Al₄BaO₇ [Pmn2₁, no. 31] by HSE => calculated band gap Eg 6.06 eV
UMnCsTe₃ [Cmcm, no. 63] by r2SCAN+rVV10 => calculated band gap Eg 0.00 eV
IrNbSe₄ [Cm, no. 8] by HSE => calculated band gap Eg 0.69 eV
Ni₁₅FeMn₄ [P4/mmm, no. 123] by r²SCAN => calculated band gap Eg 0.00 eV
CuHoSrS₃ [Cmcm, no. 63] by HSE (remark: 4f levels left out) => calculated band gap Eg 2.24 eV
Sn₃Sr₂O₈ [P6₃mc, no. 186] by HSE => calculated band gap Eg 3.65 eV
TlNaCl₂ [R3̄m, no. 166] by HSE => calculated band gap Eg 3.82 eV
Ge₂IF₃ [C222₁, no. 20] by HSE => calculated band gap Eg 3.79 eV
Cs₂Hg₂I₄Br₂·H₂O [Pc, no. 7] by HSE => calculated band gap Eg 2.85 eV
ThPr₂Cs₂Te₆ [C2/m, no. 12] by HSE (remark: 4f levels left out) => calculated band gap Eg 2.04 eV
AuLaO₂ [Immm, no. 71] by HSE => calculated band gap Eg 1.98 eV
AuIr₃Sr₂Sb₄ [P4̄m2, no. 115] by HSE => calculated band gap Eg 0.00 eV